Relaxed structures from a DFT study of N on O's site next to a vacancy of O in Si2N2O (Cmc21)

They can include metastable forms and reference structures, such as a clean host or a free molecule. Learned potentials proposed many of the starting structures, and made any amorphous part.

A periodic cell (N65O30Si64, charge -1), relaxed in DD-r2SCAN (31.1% exact exchange):
159
Lattice="-4.4162 -8.2106 -9.6588 4.4162 8.2106 -9.6588 13.2486 2.7369 0" pbc="T T T"
N 1.951 -0.683 -17.663
N 6.338 2.064 -17.655
N 11.31 2.055 -17.661
O 13.255 3.859 -17.166
O 8.818 1.143 -17.12
Si 1.57 0.816 -16.914
Si 7.25 0.829 -16.898
Si 10.386 0.826 -16.9
Si 11.693 3.553 -16.91
N 1.919 0.665 -15.251
N 2.495 -2.059 -15.242
N 6.846 0.672 -15.241
N 10.762 0.683 -15.239
N 2.447 3.408 -15.237
N 6.369 3.402 -15.237
N 11.334 3.403 -15.249
O 0.004 -1.159 -14.775
O 8.821 -1.114 -14.737
O 4.363 1.629 -14.632
O 8.874 4.328 -14.596
Si 1.558 -0.835 -14.49
Si 7.255 -0.82 -14.489
Si 10.386 -0.814 -14.484
Si 2.776 1.909 -14.454
Si 5.945 1.914 -14.473
Si 11.698 1.902 -14.488
Si 7.288 4.634 -14.469
Si 10.461 4.634 -14.445
N 2.479 -3.398 -12.823
N 6.361 -3.413 -12.824
N 1.872 -0.675 -12.822
N 6.905 -0.679 -12.821
N 10.76 -0.661 -12.824
N 2.251 2.055 -12.825
N 6.348 2.054 -12.819
N 11.381 2.061 -12.82
N 6.835 4.79 -12.823
N 11.002 4.791 -12.823
N 15.166 7.543 -12.824
O 4.412 -1.584 -12.394
O 8.836 1.163 -12.375
O -0.006 -4.34 -12.323
O 4.351 3.762 -12.327
O 8.882 6.461 -12.344
Si -1.571 -4.63 -12.072
Si 1.558 -4.628 -12.071
Si 2.849 -1.882 -12.069
Si 5.962 -1.908 -12.086
Si 7.286 0.829 -12.08
Si 10.399 0.857 -12.066
Si 2.769 3.52 -12.075
Si 5.933 3.543 -12.072
Si 7.298 6.268 -12.079
Si 10.466 6.251 -12.075
Si 1.301 0.783 -12.031
Si 11.953 3.521 -12.031
N -1.954 -4.78 -10.413
N 1.938 -4.777 -10.411
N 6.925 -4.791 -10.411
N 6.31 -2.056 -10.414
N 2.614 -2.026 -10.394
N 1.878 0.682 -10.408
N 6.905 0.681 -10.412
N 10.64 0.711 -10.393
N 2.453 3.41 -10.404
N 6.329 3.419 -10.409
N 11.376 3.42 -10.409
N 10.778 6.148 -10.403
N 6.929 6.15 -10.412
N 11.299 8.899 -10.406
N 15.191 8.892 -10.411
N 0.003 -1.327 -10.024
O -0.006 -6.584 -9.908
O 4.433 -3.946 -9.874
O 8.803 -1.192 -9.883
O 4.399 1.593 -9.908
O 8.848 4.313 -9.901
O 4.433 7.062 -9.898
O 13.241 7.101 -9.903
Si -1.571 -6.276 -9.664
Si 1.558 -6.274 -9.662
Si 5.981 -3.568 -9.66
Si 2.878 -3.544 -9.664
Si 1.508 -0.873 -9.674
Si 7.25 -0.83 -9.66
Si 10.361 -0.805 -9.664
Si 2.821 1.89 -9.674
Si 5.961 1.909 -9.664
Si 11.747 1.864 -9.676
Si 7.286 4.638 -9.665
Si 10.426 4.622 -9.675
Si 5.999 7.384 -9.667
Si 11.675 7.398 -9.656
Si 14.807 7.394 -9.657
Si 16.116 10.123 -9.662
N -1.935 -6.149 -7.997
N 2.489 -3.419 -7.996
N 6.369 -3.415 -7.999
N 1.959 -0.678 -7.994
N 6.882 -0.677 -7.994
N 10.748 -0.68 -7.995
N 2.481 2.058 -7.998
N 6.338 2.058 -7.999
N 11.295 2.062 -7.999
N 6.902 4.791 -8.001
N 10.776 4.792 -8.001
N 11.31 7.536 -7.993
N 15.174 7.536 -7.994
O 4.426 -1.623 -7.469
O 8.82 1.133 -7.46
O 4.41 3.884 -7.474
O 13.255 3.874 -7.464
O 8.84 6.604 -7.487
O -0.007 -4.339 -7.445
Si 1.571 0.807 -7.253
Si 10.395 0.833 -7.252
Si 11.691 3.544 -7.257
Si -1.577 -4.645 -7.239
Si 1.563 -4.641 -7.241
Si 2.855 -1.914 -7.249
Si 5.985 -1.925 -7.234
Si 7.257 0.822 -7.243
Si 2.844 3.556 -7.248
Si 5.975 3.562 -7.246
Si 7.278 6.29 -7.247
Si 10.403 6.284 -7.25
N 2.505 -2.077 -5.574
N 6.362 -2.072 -5.57
N 1.946 0.671 -5.58
N 6.874 0.679 -5.58
N 10.777 0.679 -5.583
N 2.464 3.419 -5.583
N 6.357 3.42 -5.583
N 11.326 3.411 -5.581
N 10.769 6.144 -5.583
O 8.821 -1.116 -5.067
O 4.411 1.62 -5.064
O 8.839 4.327 -5.06
O 0.02 -1.146 -5.033
Si 1.592 -0.832 -4.827
Si 7.258 -0.815 -4.825
Si 10.386 -0.812 -4.831
Si 2.844 1.921 -4.83
Si 5.974 1.926 -4.826
Si 11.699 1.911 -4.831
Si 10.405 4.642 -4.831
Si 7.277 4.654 -4.822
N 1.998 -0.675 -3.166
N 6.891 -0.662 -3.161
N 2.475 2.073 -3.166
N 6.351 2.076 -3.165
N 11.312 2.061 -3.168
O 13.265 3.844 -2.669
O 8.827 1.153 -2.637
Si 1.584 0.82 -2.419
Si 7.261 0.838 -2.409
Si 10.392 0.831 -2.413
Si 11.697 3.56 -2.419
N 1.943 0.68 -0.753

A periodic cell (N65O30Si64, net moment 1 μB), relaxed in r2SCAN:
159
Lattice="-4.4423 -8.2515 -9.7119 4.4423 8.2515 -9.7119 13.327 2.7505 0" pbc="T T T"
N 1.95 -0.688 -17.755
N 11.388 2.065 -17.753
N 6.367 2.072 -17.748
O 13.334 3.905 -17.271
O 8.872 1.174 -17.227
Si 1.575 0.823 -17.007
Si 7.299 0.836 -16.988
Si 10.445 0.836 -16.993
Si 11.767 3.574 -17.004
N 2.522 -2.067 -15.322
N 1.921 0.673 -15.331
N 6.902 0.678 -15.32
N 10.814 0.688 -15.318
N 2.48 3.43 -15.316
N 6.396 3.422 -15.317
N 11.412 3.425 -15.329
O 0.004 -1.188 -14.872
O 8.873 -1.144 -14.822
O 4.395 1.613 -14.718
O 8.923 4.332 -14.694
Si 1.564 -0.842 -14.579
Si 7.301 -0.826 -14.565
Si 10.445 -0.825 -14.567
Si 11.772 1.91 -14.577
Si 2.803 1.918 -14.537
Si 5.985 1.92 -14.549
Si 7.331 4.654 -14.545
Si 10.516 4.659 -14.533
N 2.5 -3.424 -12.896
N 6.384 -3.428 -12.889
N 1.867 -0.681 -12.893
N 6.95 -0.68 -12.887
N 10.822 -0.675 -12.896
N 2.282 2.069 -12.894
N 6.392 2.065 -12.886
N 11.465 2.068 -12.891
N 6.887 4.814 -12.889
N 11.045 4.817 -12.893
N 15.25 7.583 -12.892
O -0.004 -4.329 -12.381
O 4.427 -1.571 -12.421
O 8.904 1.179 -12.403
O 4.384 3.796 -12.408
O 8.93 6.521 -12.424
Si 2.853 -1.9 -12.153
Si 10.479 0.85 -12.15
Si -1.575 -4.664 -12.14
Si 1.568 -4.66 -12.14
Si 5.997 -1.912 -12.144
Si 1.311 0.805 -12.123
Si 7.333 0.835 -12.139
Si 2.795 3.55 -12.143
Si 5.973 3.563 -12.137
Si 12.018 3.556 -12.123
Si 7.34 6.305 -12.142
Si 10.52 6.296 -12.145
N -1.95 -4.812 -10.466
N 1.939 -4.807 -10.465
N 6.969 -4.811 -10.464
N 2.552 -2.066 -10.463
N 6.356 -2.061 -10.465
N 1.892 0.702 -10.47
N 6.948 0.689 -10.464
N 10.786 0.683 -10.461
N 2.478 3.441 -10.461
N 6.358 3.439 -10.462
N 11.437 3.454 -10.471
N 6.978 6.183 -10.465
N 10.832 6.192 -10.46
N 11.383 8.947 -10.462
N 15.266 8.945 -10.464
N 0.004 -1.085 -10.158
O -0.003 -6.647 -9.972
O 4.456 -3.945 -9.952
O 8.866 -1.18 -9.958
O 4.421 1.582 -9.974
O 8.901 4.316 -9.966
O 4.455 7.079 -9.965
O 13.321 7.109 -9.969
Si -1.573 -6.323 -9.713
Si 1.565 -6.318 -9.712
Si 2.892 -3.587 -9.71
Si 6.021 -3.582 -9.712
Si 1.614 -0.83 -9.717
Si 7.299 -0.828 -9.711
Si 10.433 -0.835 -9.709
Si 2.85 1.93 -9.721
Si 5.994 1.92 -9.715
Si 11.721 1.923 -9.719
Si 7.327 4.661 -9.716
Si 10.472 4.676 -9.721
Si 6.027 7.416 -9.718
Si 11.752 7.438 -9.707
Si 14.89 7.438 -9.708
Si 16.212 10.174 -9.714
N -1.933 -6.184 -8.037
N 2.509 -3.438 -8.036
N 6.394 -3.436 -8.038
N 1.973 -0.684 -8.036
N 6.938 -0.683 -8.035
N 10.813 -0.685 -8.035
N 2.498 2.071 -8.04
N 6.364 2.066 -8.04
N 11.361 2.071 -8.04
N 6.952 4.812 -8.041
N 10.835 4.82 -8.042
N 11.388 7.574 -8.033
N 15.254 7.575 -8.034
O -0.004 -4.33 -7.511
O 4.455 -1.607 -7.528
O 8.872 1.159 -7.524
O 4.435 3.921 -7.531
O 13.333 3.887 -7.533
O 8.892 6.657 -7.543
Si -1.577 -4.671 -7.275
Si 1.57 -4.668 -7.276
Si 2.886 -1.931 -7.277
Si 6.024 -1.932 -7.275
Si 1.579 0.821 -7.285
Si 7.3 0.829 -7.284
Si 10.444 0.829 -7.281
Si 2.863 3.583 -7.285
Si 6.007 3.582 -7.287
Si 11.759 3.575 -7.287
Si 7.324 6.325 -7.288
Si 10.461 6.327 -7.284
N 2.526 -2.085 -5.602
N 6.392 -2.077 -5.601
N 1.948 0.675 -5.609
N 6.93 0.685 -5.61
N 10.833 0.687 -5.61
N 2.489 3.435 -5.612
N 6.382 3.438 -5.613
N 11.401 3.433 -5.608
N 10.821 6.179 -5.608
O 0.018 -1.168 -5.082
O 8.878 -1.144 -5.109
O 4.438 1.603 -5.108
O 8.89 4.327 -5.1
Si 1.595 -0.839 -4.85
Si 7.308 -0.821 -4.854
Si 10.448 -0.819 -4.855
Si 2.867 1.926 -4.857
Si 6.008 1.93 -4.856
Si 11.771 1.921 -4.853
Si 7.321 4.67 -4.856
Si 10.46 4.667 -4.854
N 1.993 -0.681 -3.18
N 6.946 -0.667 -3.178
N 2.504 2.075 -3.182
N 6.376 2.079 -3.182
N 11.389 2.074 -3.182
O 8.88 1.183 -2.669
O 13.341 3.892 -2.693
Si 1.587 0.824 -2.43
Si 7.31 0.843 -2.425
Si 10.45 0.843 -2.426
Si 11.767 3.584 -2.43
N 1.944 0.683 -0.753
